Simulation summary

- GaAsSeS3 [P1]: HSE06 calculated minimum direct band gap 2.72 eV, calculated E_gap with SO coupling 2.29 eV
- Nb5Ga2Sb [I4/mcm]: r2SCAN magnitude of C_Q(Sb) 99.5 MHz, highest nuclear quadrupole resonance frequency of antimony 29.8 MHz
- Cu2Au4Zn5 [P2/m]: r2SCAN principal component of the electric field gradient at the copper site 1.52 ×10²¹ V/m², Cu-site field-gradient asymmetry parameter 0.70, magnitude of C_Q(Cu) 8.09 MHz, highest nuclear quadrupole resonance frequency of copper 4.36 MHz
- MgHgSe2 [Pmn21]: r2SCAN+rVV10 hole effective mass along [100] 0.22 mₑ, c-axis hole effective mass 1.2 mₑ, hole effective mass along the b axis 15 mₑ
- Ag4FS2 [Cmcm]: r2SCAN Ag 4d orbital occupancy per atom 9.8, occupied Ag 4d band center relative to the Fermi level -3.58 eV, S 3p orbital occupancy per atom 4.8, occupied S 3p band center relative to the Fermi level -3.38 eV, F 2p orbital occupancy per atom 5.7, occupied F 2p band center relative to the Fermi level -4.07 eV
- Hf4NbAl3 [P4/mmm]: r2SCAN volume 19.0 Å^3/atom
- HfMn [Pm-3m]: r2SCAN Hf 5d orbital occupancy per atom 3.2, occupied Hf 5d band center relative to the Fermi level -2.04 eV, Mn 3d orbital occupancy per atom 5.7, occupied Mn 3d band center relative to the Fermi level -2.51 eV
- ZrCo8Zn3 [P3m1]: r2SCAN mean net atomic charge of Zr from Bader analysis 1.56 e, mean net atomic charge of Co from Bader analysis -0.28 e, mean net atomic charge of Zn from Bader analysis 0.22 e
- AtLi2O6Y [R-3]: r2SCAN principal component of the electric field gradient at the astatine site -1.12 ×10²¹ V/m², At-site field-gradient asymmetry parameter 0.00, principal component of the electric field gradient at the oxygen site 14.5 ×10²¹ V/m², O-site field-gradient asymmetry parameter 0.07, magnitude of C_Q(O) 8.96 MHz, highest nuclear quadrupole resonance frequency of oxygen 2.68 MHz
- Ca3F7 [C2/m]: r2SCAN average QTAIM atomic volume of Ca 11.4 Å^3, average QTAIM atomic volume of F 13.3 Å^3
- Al2C3N6 [R-3c]: HSE06 calculated minimum direct band gap 4.21 eV, calculated E_gap with SO coupling 4.18 eV
- pyrochlore Ir2O7Pb2: r2SCAN O 2p orbital occupancy per atom 4.8, DOS-weighted average of E − E_VBM over occupied O 2p states -4.62 eV
- ScPdGe [P-62m]: r2SCAN real part of the dielectric constant at a wavelength of 633 nm 4.7, imaginary permittivity ε″ at 633 nm 17
- Ag2Ca3Zn4 [C2/m]: r2SCAN Ca 3d partial density of states at the Fermi level per eV per Ca atom 0.60, Ag 4d partial density of states at the Fermi level per eV per Ag atom 0.035, Zn 3d partial density of states at the Fermi level per eV per Zn atom 0.006
- BaN6Ti4 [Cmcm]: r2SCAN volume 11.5 Å^3/atom
- YZr [Cmcm]: r2SCAN Y 4d orbital occupancy per atom 2.0, occupied Y 4d band center relative to the Fermi level -1.09 eV, Zr 4d orbital occupancy per atom 3.1, occupied Zr 4d band center relative to the Fermi level -1.06 eV
- CdGaO5W [C2/c]: r2SCAN+U hull distance 69 meV/atom, mass density 6.95 g/cm³
- Al7Cu2Mg3 [R-3m]: r2SCAN principal component of the electric field gradient at the copper site -1.79 ×10²¹ V/m², Cu-site field-gradient asymmetry parameter 0.00, magnitude of C_Q(Cu) 9.51 MHz, highest nuclear quadrupole resonance frequency of copper 4.76 MHz
- AgCa2CoF8 [Cmmm]: r2SCAN+U principal component of the electric field gradient at the silver site 4.60 ×10²¹ V/m², Ag-site field-gradient asymmetry parameter 0.41, principal component of the electric field gradient at the calcium site 2.12 ×10²¹ V/m², Ca-site field-gradient asymmetry parameter 0.53, magnitude of C_Q(Ca) 2.09 MHz, highest nuclear quadrupole resonance frequency of calcium 0.435 MHz
- Ge3KO9Ta [P-6c2]: HSE06 calculated minimum direct band gap 5.70 eV, calculated E_gap with SO coupling 5.56 eV, calculated lowest direct bandgap including spin-orbit interaction 5.69 eV
- AlCoSi [F-43m]: r2SCAN Co 3d partial density of states at the Fermi level per eV per Co atom 0.94, Al 3p partial density of states at the Fermi level per eV per Al atom 0.32, Si 3p partial density of states at the Fermi level per eV per Si atom 0.42
- Fe2H3O9P3 [P63/m]: r2SCAN+U formation energy from the elements -1.78 eV/atom
- Ba5ScTi4O15 [Cm]: r2SCAN principal component of the electric field gradient at the scandium site -4.01 ×10²¹ V/m², Sc-site field-gradient asymmetry parameter 0.24, magnitude of C_Q(Sc) 21.3 MHz, highest nuclear quadrupole resonance frequency of scandium 4.55 MHz
- IrMg2 [Cmcm]: r2SCAN unscreened plasma energy of the conduction electrons 4.77 eV, lowest bare plasma energy over all polarisations 3.85 eV, lowest bulk plasmon energy 14.02 eV, quasi-static Q_LSPR (−ε_1/ε_2) at 633 nm 0.09, solar absorptance α_s (opaque) 45 %, VLT (10 nm film) 27 %